crystal & case & method & remark & mean differential reaction energy over the range from zero to this coverage [eV] \\
\hline
clean Rh(111) surface after uptake of 16.1 N atoms/nm² & reaction NH3(g) → N(surface) + 3/2 H2(g), 0.75 nm² supercell & r2SCAN+rVV10 & this method missed its lab check; a rebuilt layer, which a real surface needn't reach; r2SCAN+rVV10's magnetism here may be an artefact & 1.34 \\
Ge(100) slab with S surface coverage of 1.6 atoms per square nanometre, built from the bare p(2×2) surface with buckled dimers & reaction H2S(g) → S(surface) + H2(g), 1.28 nm² supercell & rev-vdW-DF2//r2SCAN+rVV10 & r2SCAN+rVV10 missed its lab check on metals; a rebuilt layer, which a real surface needn't reach & -0.97 \\
initially bare GaN(10-10), after replacing 2 N by 3 O at 6.1 places per nm² & reaction 2 N(surface) + 3/2 O2(g) → 3 O(surface) + N2(g), 0.99 nm² supercell & HSE06//r2SCAN+rVV10 & not checked against measurements & -8.23 \\
clean Ru(101̄0) surface after uptake of 13.1 N atoms/nm² & reaction N(g) → N(surface), 0.92 nm² supercell & rev-vdW-DF2//r2SCAN+rVV10 & r2SCAN+rVV10 missed its lab check; a rebuilt layer, which a real surface needn't reach; r2SCAN+rVV10's magnetism here may be an artefact & -5.48 \\